PBE0@PBE predicts that the (11-20) surface of ZrSiC2 (space group P63mc, No. 186) (8.2-Å-thick slab) has a VBM depth below vacuum of 4.38 eV.
PET-OMAD-S+D3(BJ) (machine-learned potential) gives MgCd2ZnS4 (space group Cm, No. 8) an average volume per atom of 22.1 A^3/atom.
DFT-PBE predicts that the (11-20) surface of GaAlNAs (space group P3m1, No. 156) (3.6-Å-thick slab) has an electron affinity of 3.29 eV.
DFT-PBEsol gives RuNiSi4 (space group P4/mmm, No. 123) a computed E_g of 0.00 eV.
DFT-PBE gives In2AlGa5 (space group Fmmm, No. 69) a N(E) within ~0.4 eV of E_F of 0.417 states/eV per atom.
Experimentally, the (110) surface of ZnTe (F-43m) has a surface energy of 0.56 J/m² ((110) face, fracture energy, fracture experiments). bond-order (force field) gives the (110) surface of zinc-blende ZnTe (10.9-Å-thick slab) a surface energy γ of 0.74 J/m².
DFT (LDA) gives a two-dimensional crystal of Bi2Sb2Se3Te3 (space group Cm, No. 8) (layer number N = 1) a computed min. direct gap of 1.097 eV.
SevenNet-l3i5 (machine-learned potential) predicts that CeNi2SiGe (space group I4mm) has an elastic stiffness constant C44 of 49.17 GPa.
DFT-PBEsol predicts that Sr2TaTiO6 (space group Fm-3m) has an average volume per atom of 12.5 A^3/atom.
Measurements on NbSi2 (P6222) find a work function of 4.34 eV. DFT-PBE predicts that the (0001) surface of C40 NbSi2 (space group P6422) (8.8 Å film) has a work function Φ of 4.00 eV.
DFT (LDA) gives a (10-10)-cut slab of CdO (cadmium oxide) (ca. 12 Å thick) an electron affinity of 5.72 eV.
rSCAN gives the (110) surface of TiGeSi (space group F222, No. 22) (8.4-Å-thick slab) a N(E) within ~0.2 eV of E_F of 0.508 states/eV per atom.
DFT-r2SCAN gives the (001) surface of rock-salt indium nitride (space group Fm-3m, No. 225) (7.0-Å-thick slab) (remark: doubtful: it includes the strain energy of another functional's geometry) a surface energy γ of 0.99 J/m².
DFT-PBE gives HfZrTiN3 (space group Imm2, No. 44) a N(E) within ~0.2 eV of E_F of 0.373 states/eV per atom.
PBE0@PBE gives tetragonal yttrium oxychloride (space group P4/nmm, No. 129) a computed min. direct gap of 7.459 eV.
DFT-PBE gives Hf4ZrN5 (space group Immm) a N(E) within ~0.2 eV of E_F of 0.297 states/eV per atom.
DFT-PBE gives Zr incorporated on the Ba sublattice in Ba3C (space group P63/mcm, No. 193) (16.7% Zr substitution) a lattice constant c of 6.929 angstrom, an average distance from the impurity site to the 2 nearest atoms of 2.083 angstrom and a ΔV/V (per-atom volumes) of -11.18 %.
DFT-PBEsol predicts that the (11-20) surface of LiGaTe2 (lithium gallium telluride) (space group R3m, No. 160) (4.3-Å-thick slab) has an average nearest-neighbour interatomic distance of 2.554 angstrom, a film thickness (nucleus to nucleus) of 3.183 angstrom and a shortest interatomic distance d_min of 2.480 angstrom.
When PbTiO3 (P4mm) is measured, a = 3.897, c = 4.144 Å (tetragonal) and the density is 7.82 g/cm³ (macedonite, tetragonal, natural mineral). DFT-PBE gives tetragonal lead titanate a lattice parameter along the a axis of 3.842 angstrom, a lattice constant c of 4.759 angstrom, a mass density of 7.163 g/cc, an average nearest-neighbour interatomic distance of 1.993 angstrom and an avg. distance from Pb to its 4 NNs of 2.488 angstrom.
DFT-PBE gives the (010) surface of TiCuAl4 (space group Amm2) (5.9 Å film) a N(E) within ~0.2 eV of E_F of 0.614 states/eV per atom.
rev-vdW-DF2 predicts that Hg4TeSO8 (space group P2, No. 3) has a ΔH_f of -0.82 eV per atom.
PET-OMAD-S (machine-learned potential) gives SnGeSc2In2Se8 (space group C222, No. 21) an average volume per atom of 24.2 A^3/atom.
HSE06@PBE gives the (11-20) surface of HfSiC2 (space group P63mc, No. 186) (8.3-Å-thick slab) an electron affinity of 2.40 eV.
DFT-PBE predicts that a neutral Cu-on-Al antisite (site 3 of 3) in CuAl6 (space group C2/m, No. 12) (cell size N_atoms = 35) has a N(E) within ~0.4 eV of E_F of 0.392 states/eV per atom.
DFT-PBE gives the (100) surface of MnP-type tungsten phosphide (11.5-Å-thick slab) a N(E) within ~0.2 eV of E_F of 0.492 states/eV per atom.
DFT-PBE predicts that NbMoIr2Si2 (space group Pmc21, No. 26) has a magnetic moment per atom of 0.09 Bohr magnetons per atom.
DFT-PBEsol gives Cr4Mo3WN8 (space group P-3m1, No. 164) (remark: doubtful: the cell and its end members may not have kept one structure) a formation energy referenced to the P-3m1 phases of CrMoN2 and CrWN2 of -1.887 meV/atom.
SevenNet-l3i5 (machine-learned potential) predicts that F incorporated on the O sublattice (1-fold site) in Pb2CuTeO6 (space group I4/m, No. 87) (1 in every 30 substituted) has a substitution energy E_sub of -1.89 eV.
DFT-PBE predicts that the (11-20) surface of NiFe (space group R-3m, No. 166) (8.7-Å-thick slab) has a computed E_g of 0.00 eV.
DFT-PBEsol predicts that a neutral interstitial H atom in IrCu (space group P-6m2, No. 187) (cell size N_atoms = 36) has a maximum host-atom displacement of 0.062 angstrom.
DFT-PBEsol predicts that AuBeSb (space group Cmc21, No. 36) has a lattice parameter along the a axis of 4.342 angstrom, a b of 7.521 angstrom and a lattice constant c of 7.202 angstrom.
DFT-PBE gives the (11-20) surface of Ge3C (space group P3m1, No. 156) (5.4-Å-thick slab) a work function Φ of 4.64 eV.